First-principles data

With rVV10, we obtain for the W_Nb defect in VNbS4 (space group #187) (1/4 substitution) an a-axis lattice constant of 3.280 Å, a lattice constant c of 12.14 Å, a ⟨dNN⟩ (dopant site, 6-fold coordination) of 2.447 Å and a change in cell volume per atom of -1.042 %.

Calculations on PbTi3O8 (space group #65) with DFT (PBEsol) yield an a-axis lattice constant of 6.625 Å, a unit cell dimension b of 6.630 Å and a lattice constant c of 6.141 Å.

With DFT (r2SCAN), we obtain for the O_N defect in TiN (1/16 substitution) an a-axis lattice constant of 4.245 Å, a ⟨dNN⟩ (dopant site, 6-fold coordination) of 2.223 Å and a change in cell volume per atom of 0.353 %.

Calculations on wurtzite AlP (space group #186) with DFT (PBE) yield an a-axis lattice constant of 3.888 Å, a lattice constant c of 6.382 Å, a theoretical density of 2.304 g/cm3, an average nearest-neighbour interatomic distance of 2.382 Å and a mean bond length at the P site for 4-fold coordination of 2.385 Å. Experiment gives AlP (zincblende, F-43m) a density of 2.42 g/cm³ (298 K).

With DFT (PBEsol), we obtain for the Pb_Na defect in NaCoCl3 (space group #63) (1/6 substitution) an a-axis lattice constant of 3.611 Å, a lattice constant c of 8.960 Å, a ⟨dNN⟩ (dopant site, 8-fold coordination) of 2.944 Å and a change in cell volume per atom of 1.300 %.

Calculations on InAlGaBP4 (space group Pm) with DFT (PBE) yield an a-axis lattice constant of 6.608 Å, a unit cell dimension b of 3.804 Å and a lattice constant c of 6.646 Å.

With DFT (PBEsol), we obtain for NbWCo4 (space group #216) an a-axis lattice constant of 6.586 Å.

With DFT (r2SCAN), we obtain for Sc2InN3 (space group P-3m1) an a-axis lattice constant of 3.232 Å, a lattice constant c of 7.820 Å, a theoretical density of 5.791 g/cm3, an average nearest-neighbour interatomic distance of 2.260 Å and a shortest interatomic distance of 2.244 Å.

Calculations on Ti substituting for Nb in NaNbO3 (space group R3c) (1 in 8) with DFT-LDA yield an a-axis lattice constant of 5.424 Å, a lattice constant c of 13.50 Å, a ⟨dNN⟩ (dopant site, 6-fold coordination) of 1.938 Å and a change in cell volume per atom of -0.595 %.

Calculations on chalcopyrite CuGaSe2 with DFT (PBEsol) yield an a-axis lattice constant of 5.568 Å and a lattice constant c of 11.07 Å. Measurements on it find a = 5.61, c = 11 Å (chalcopyrite, 298 K).

With DFT (PBEsol), we obtain for Ta substituting for Ti (8-fold site) in Ti5Ge3 (space group P63/mcm) (1 in 20) an a-axis lattice constant of 7.508 Å, a lattice constant c of 5.163 Å, a ⟨dNN⟩ (dopant site, 8-fold coordination) of 2.662 Å and a change in cell volume per atom of 0.532 %.

Calculations on B substituting for N in Zr4C3N (space group R-3m) (1 in 4) with DFT (PBEsol) yield an a-axis lattice constant of 3.298 Å, a lattice constant c of 32.27 Å, a ⟨dNN⟩ (dopant site, 6-fold coordination) of 2.360 Å and a change in cell volume per atom of 1.008 %.

Calculations on cubic Laves phase CaAl2 with DFT (PBEsol) yield an a-axis lattice constant of 7.949 Å. When it is measured, a = 8.02 Å (C15 Laves).

With DFT (PBEsol), we obtain for In2AsSb (space group #156) an a-axis lattice constant of 4.449 Å, a lattice constant c of 7.325 Å, a theoretical density of 5.637 g/cm3, an average nearest-neighbour interatomic distance of 2.689 Å and a mean bond length at the As site for 4-fold coordination of 2.680 Å.

With r2SCAN+D3(BJ), we obtain for the Br_Cl defect in CaCl2 (space group #166) (1/32 substitution) an a-axis lattice constant of 4.111 Å, a lattice constant c of 16.91 Å, a ⟨dNN⟩ (dopant site, 3-fold coordination) of 2.882 Å and a change in cell volume per atom of 0.621 %.

With DFT (PBE), we obtain for Se substituting for S in Pb2TeS (space group R-3m) (under -1.5% of biaxial strain in the (0001) plane ({111} on the underlying cubic axes), 14.3% Se) an a-axis lattice constant of 4.371 Å, a lattice constant c of 22.34 Å, a ⟨dNN⟩ (dopant site, 6-fold coordination) of 3.092 Å and a change in cell volume per atom of 0.947 %.